When the reaction O-H* + O-As(NMe2)2* → (O)2As(NMe2)* + HNMe2 (later ligand exchange; following O-H* + As(NMe2)3 → O-As(NMe2)2* + HNMe2; the grafted As is bonded to one O of the surface) on OH-terminated amorphous SiO2 (4.1 OH nm⁻²) (calculated in a cell of 1.45 square nanometers) is calculated with r2SCAN+rVV10 (remark: one patch of a glass that a learned potential made), the final length of the As-O bond formed in the reaction is 1.88 angstrom.